| compound | symmetry | system | method | calculated smallest valence-to-conduction band gap at the same k-point [eV] |
|---|---|---|---|---|
| α-GeTe | R3m | +2.4% biaxial strain in the (0001) plane, other dimensions held | LDA | 0.525 |
| Li2CaPbO4 (lithium calcium lead oxide) | I-42m | - | HSE06@PBE | 3.083 |